At the HSE06 level, SrGeS3 (space group P21/c) shows a theoretical E_gap of 3.30 eV.